First-principles data

| Crystal | Case | Method | Ga–OH Wiberg bond index | Ga–OH2 Wiberg bond index |
|---|---|---|---|---|
| [Ga(OH)₃(H₂O)₂](aq) | TBPY-5 geometry, singlet spin state | ωB97M-V/SMD//B3LYP-D4 with no outer waters | 0.66 | 0.29 |